Computed values

formula & space group & functional & remark & energy of formation [eV per atom] \\
\hline
AgYSeS & P3m1 & rMS-RPBEl & - & -1.2 \\
AlRu$_3$Ta$_2$ & P4/mmm & SevenNet-l3i5 (machine-learned potential) & - & -0.5 \\
MoV$_3$Si$_2$ & Fmm2 & hybrid DFT (HSE06) & - & -0.5 \\
AlPd$_2$Zr$_2$Sb & I$\bar{4}$2d & hybrid DFT (HSE06) & - & -1.0 \\
CaSr$_5$GeO$_8$ & Immm & DFT-PBEsol & - & -2.6 \\
ordered InP$_{0.25}$Sb$_{0.75}$ & P$\bar{4}$m2 & DFT (LDA) & doubtful: it includes the strain energy of another functional's geometry & -0.1 \\
ZnRhTi$_2$ & Fm$\bar{3}$m & optPBE-vdW & - & -0.4 \\
AlAuTi & F$\bar{4}$3m & DFT (LDA) & - & -0.5 \\